DFT results

- francium potassium hydride (FrK2H3) (P-3m1), (11-20) surface plane, 8.3 Å film: PBEsol electron affinity 0.9 eV
- ordered In0.6Al0.4P0.6Sb0.4 (010) (Cm), 4.2 Å film: r2SCAN electron affinity 3.5 eV
- thallium zirconium bromide (Tl2ZrBr6) (R-3), two-dimensional structure, 1 layer: rVV10 electron affinity 4.2 eV
- scandium bismuth telluride (ScBiTe3) (R3m), two-dimensional structure, 2 layers: SOGGA (remark: doubtful) electron affinity 5.4 eV
- aluminum phosphide (AlP3) (R-3m), (10-11) surface plane, 10.2 Å film: r2SCAN electron affinity 3.9 eV
- scandium bismuth selenide (ScBi3Se6) (P21/m), (010) surface plane, 8.0 Å film: PBEsol electron affinity 4.4 eV
- ordered Mg0.25Zn0.75O, slab model of the (100) surface, about 11 Å thick: HSE12 electron affinity 2.6 eV
- lead tin sulfide (PbSnS2) (C2/m), (010) surface plane, 6.2 Å film: HISS electron affinity 3.6 eV
- Ba2Ti3Se8 (C2/m), (110) surface, 6.6 Å film: HSE06 electron affinity 3.6 eV
- AgInTe2 (Pna21), (010) surface, 9.1 Å film: PBEsol electron affinity 4.0 eV
- CASN (100) (P21), 4.9 Å film: LDA electron affinity 1.4 eV
- BiInSe3 (Pnma), (001) surface, 13.5 Å film: r2SCAN electron affinity 4.2 eV
- radium oxide (11-20) (P63/mmc), 15.5 Å film: PBEsol electron affinity 1.0 eV
- ordered W0.5Mo0.5Te2 (Cmm2), two-dimensional structure, 3 layers: HSE06 electron affinity 3.6 eV
- KNCO (11-20) (R3m), 6.2 Å film: HSE06 electron affinity 1.0 eV
- silver tin chloride (AgSnCl3) (R-3), (0001) surface plane, 12.0 Å film: LDA electron affinity 4.1 eV
- calcium magnesium fluoride (CaMgF4), slab model of the (001) surface, about 8 Å thick (on the ordered crystal's own axes): PBEsol electron affinity 1.4 eV
- gallium aluminum selenide (GaAlSe3), Sn_Ga defect in a sheet, 1 in 6: HSE12s electron affinity 5.4 eV
- lithium calcium iodide (Li2CaI4) (C2/m), (110) surface plane, 13.0 Å film: TASK electron affinity 1.5 eV
- aragonite (calcium carbonate), (001) surface plane, 4.0 Å film: r2SCAN electron affinity 1.0 eV
- ordered Rb0.8K0.2H (11-20) (R-3m), 8.3 Å film: HISS electron affinity 0.7 eV
- nickel dioxide (R-3m), two-dimensional structure, 2 layers: LDA electron affinity 7.2 eV
- InGa2P2Sb (Cm), (010) surface, 4.1 Å film: PBEsol electron affinity 3.7 eV
- barium tin telluride (BaSn2Te3) (C2/c), (001) surface plane, 8.7 Å film: HSE06 electron affinity 3.2 eV
- ordered In0.25Ga0.25Al0.5P0.5Sb0.5 (010) (Cm), 8.3 Å film: PBEsol+D3(BJ) electron affinity 3.7 eV
- AgBO2 (I-42d), (110) surface, 4.9 Å film: r2SCAN electron affinity 3.6 eV
- ordered Rb0.5K0.5C (010) (Pnma), 14.3 Å film: LDA electron affinity 1.0 eV
- B-tantalum pentoxide (001) (C2/c), 5.4 Å film: HSEsol electron affinity 4.5 eV [experiment: Ta2O5 (phase not stated): electron affinity 3.2 eV]
- ordered Cd0.6Zn0.4S0.6Te0.4 (100) (I-4m2), 4.2 Å film: r2SCAN electron affinity 3.5 eV
- pyrite-type zinc peroxide (001), 9.8 Å film: HSE06 electron affinity 2.2 eV
- thallium oxychloride (Pmmn), two-dimensional structure, 2 layers: HSEsol electron affinity 6.3 eV
- YGaF6 (Fm-3m), (001) surface, 8.1 Å film: PBEsol electron affinity 3.6 eV